Calculated properties

crystal  symmetry  case  theory  remark  result
bare Co(0001)  -  surface Co atom (bonded to 9 Co, and to Si and Cl of the adsorbate; 0.2 Å above the adsorbate-free surface's top heavy atom; one of 3 alike) beside reacted Si2Cl6 (split into Cl3Si2 (on Co) and 3 × Cl (on Co)), coverage 1.19 per nm²  r²SCAN ΔSCF on r²SCAN+rVV10 geometries  its lab check passed, but had no case like this; its calibration, in a metal, may not carry over; other products may be lower; about the mean of a spin-split line  core-level Co 2p3/2 binding energy (from the Fermi level, calibrated to one measured line) 778.25 eV
ZnInGaO₄  R3m  Sb substituting for Zn (Sb(Zn)), ordered model, q = +1, n_def = 1×10²⁰ cm⁻³, without phonon-carrier scattering  r²SCAN + T-matrix and Boltzmann transport  this method missed its lab check on dopants that give free carriers; the defect's scattering is probably a little low; the real, disordered material conducts heat much less well  mean phonon-defect scattering rate (0.5 THz) 0.68 ns⁻¹; mean phonon-defect scattering rate (1 THz) 29 ns⁻¹; mean phonon-defect scattering rate (1.5 THz) 310 ns⁻¹; mean phonon-defect scattering rate (2 THz) 130 ns⁻¹; mean phonon-defect scattering rate (3 THz) 62 ns⁻¹; mean phonon-defect scattering rate (4 THz) 69 ns⁻¹